Pb3HfZrTiO9 (Cm) | r2SCAN (remark: doubtful: it includes the strain energy of another functional's geometry) | Pb$_3$Zr$_2$TiO$_9$–Pb$_3$Hf$_2$TiO$_9$ mixing energy (Cm endmembers as reference) 0.346 meV per atom